Computed values

Compound, System, Method, Remark, Result
"rearranged form of amorphous InGaZnO4 with OH, then modified (added HF: 3.4 per nm²)", "recoil ejection of Zn from the surface, kick along the outward normal to the Zn atom, which has 3 Zn-O and 1 Zn-F bonds to the surface and lies 1.29 Å below the highest atom, 1.16 nm² cell at 0 K, one trajectory after a recoil of 10.38 eV, the departing fragment being the kicked atoms with any ligands that hung on them, less any that have broken away", r2SCAN molecular dynamics, "may be off, as the trajectory didn't conserve energy well; a learned potential made the glass", normal kinetic energy of the departing fragment at 10.3 fs 9.75 eV; normal kinetic energy of the departing fragment at 19.3 fs 8.72 eV; normal kinetic energy of the departing fragment at 29.8 fs 6.94 eV; normal kinetic energy of the departing fragment at 41.8 fs 4.54 eV; normal kinetic energy of the departing fragment at 58.3 fs 1.82 eV; normal kinetic energy of the departing fragment at 104.82 fs 0.08 eV
"monoclinic HfO2 (-111) slab, initially bare and then modified by exchanging O for 2 F (0.8 per nm²)", "recoil ejection of HfF2 from the surface, kick along the outward normal to the group HfF2 as a whole with ligands that it shared with its neighbours, which has 5 Hf-O and 3 F-Hf bonds to the surface and whose Hf lies 1.23 Å below the highest atom, 1.31 nm² cell at 0 K, one trajectory after a recoil of 21.24 eV, the departing fragment being the kicked atoms with any ligands that hung on them, less any that have broken away", r2SCAN molecular dynamics, -, normal kinetic energy of the departing fragment at 13.52 fs 18.15 eV; normal kinetic energy of the departing fragment at 26.99 fs 14.03 eV; normal kinetic energy of the departing fragment at 41.92 fs 10.67 eV; normal kinetic energy of the departing fragment at 57.28 fs 8.64 eV; normal kinetic energy of the departing fragment at 76 fs 6.40 eV; normal kinetic energy of the departing fragment at 100.72 fs 3.33 eV
bare monoclinic ZrO2(-111), "recoil ejection of Zr from the surface, kick along the outward normal to the Zr atom, which has 6 Zr-O bonds to the surface and lies 0.90 Å below the highest atom, 1.33 nm² cell at 0 K, one trajectory after a recoil of 18.23 eV, the departing fragment being the kicked atoms with any ligands that hung on them, less any that have broken away", r2SCAN molecular dynamics, -, normal kinetic energy of the departing fragment at 104.51 fs 1.08 eV; normal kinetic energy of the departing fragment at 140.74 fs 0.92 eV; normal kinetic energy of the departing fragment at 179.33 fs 1.14 eV; normal kinetic energy of the departing fragment at 222.34 fs 1.06 eV